Calculated properties

| crystal | symmetry | system | functional | result | experiment |
|---|---|---|---|---|---|
| GaIn2BP4 | Pm | - | DFT-PBE | mean atomic volume 21.0 Å3/atom | - |
| tin tungsten oxide Sn2WO5 | C2/m | - | DFT-r2SCAN | computed energy gap 2.32 eV | - |
| NbSnSe2Te2 | P2/m | on the lattice of NbPtSe2Te2 | rev-vdW-DF2 | mean nearest-neighbour distance 2.685 Å; avg. NN distance at the Sn site (6 neighbors) 2.865 Å | - |
| willemite-II trisilicon tetranitride | I-43d | +1% biaxial strain in the (001) plane | vdW-DF-C09 | computed energy gap 3.81 eV | unstrained Si3N4 (amorphous): band gap 5.0 eV (298 K) |